With PBE+D3(BJ), we obtain for Ga2TeSe (P3m1) a configurational energy relative to the ordered P-6m2 structure containing 30% unlike pairs of -0.011 meV/atom. With DFT (PBEsol), we obtain for WSSe (P3m1) (remark: doubtful: it includes the strain energy of another functional's geometry) a configurational energy relative to the ordered P-6m2 structure containing 30% unlike pairs of -3.425 meV/atom. With LAK, we obtain for MoSSe (P-3m1) (P-3m1 order with 25% unlike pairs) (remark: doubtful: it includes the strain energy of another functional's geometry) a configurational energy relative to the ordered P-6m2 structure containing 30% unlike pairs of -2.498 meV/atom. With PET-MAD-S 1.6 (machine-learned potential), we obtain for TaPI (P3m1, No. 156) (remark: doubtful: it includes the strain energy of another functional's geometry) a configurational energy relative to the ordered P-6m2 structure containing 30% unlike pairs of -197.6 meV/atom. Calculations on ScTaP2 (P-3m1, No. 164) with PET-MAD-S 1.6 (machine-learned potential) yield a configurational energy relative to the ordered P-6m2 structure containing 30% unlike pairs of 35.54 meV/atom. Calculations on ScTaSbP (P63mc, No. 186) with MACE-MPA-0 (machine-learned potential) yield a configurational energy relative to the ordered P-6m2 structure containing 30% unlike pairs of -15.20 meV/atom.